Simulation summary

Bi4SeS2 (R-3m, rhombohedral) was studied in r2SCAN+rVV10, where its bulk modulus equals 39 GPa.